First-principles data

At the Stillinger-Weber (force field) level, CdZn5SeTe5 (P3m1) (remark: without LO-TO splitting) shows an ω_max(Γ) of 299 cm⁻¹.

At the HSE06 level, a nanosheet of germanium monosulfide (using the GeSe cell parameters) shows a calculated minimum direct energy gap of 2.409 eV.

According to r2SCAN, ZrCo6Ge6 (P6/mmm) (+3% biaxial strain in the (0001) plane, other dimensions held) has a DOS within ~0.4 eV of E_F of 0.671 states/eV per atom.

According to HSE06@PBE, GeSi9 (I-4) has a calculated minimum direct energy gap of 1.848 eV.

According to PBE0, Sc₄InN₅ (Immm) (ε_[001] = +1.2%, uniaxial) has a calculated minimum direct energy gap of 2.552 eV.

According to MACE-MPA-0 (machine-learned potential), Ta₃Nb₃C₄ (P3m1) (remark: without LO-TO splitting) has an ω_max(Γ) of 647 cm⁻¹.

According to r2SCAN, Y₂ScAlO₆ (P6̄m2) ((0001) plane strained biaxially by -0.5%) has a volume of 12.6 Å3/atom.

According to PET-OMat-S (machine-learned potential), Ir4GeSi3 (R3) has a volume of 14.0 Å3/atom.